Computed values

RuRhNi₂(100) surface (#119), 5.4 Å thick film
functional: r2SCAN meta-GGA
work function φ: 4.94 eV

Mg₄Ag₂Au₄InHg (#10)
functional: r2SCAN meta-GGA
calculated bandgap: 0.00 eV